Simulation summary

near-interface O vacancy with added NH, for a-La$_2$O$_3$ on a-SiO$_2$, a-La$_2$O$_3$ side of interface 1, d = 0.5 Å; r2SCAN meta-GGA (remark: one site in one model; the glass itself may hold the carrier; the passivant doesn't stay bonded at the defect; includes a wider rearrangement of the stack; involves a charge at which the stack's own anions bond to each other; an unsure charge correction; its depth differs with its charge; the same calculation in HSE06 missed its lab check); E$_t$ − E$_v$ (+5/+3), a-La$_2$O$_3$ 0.86 eV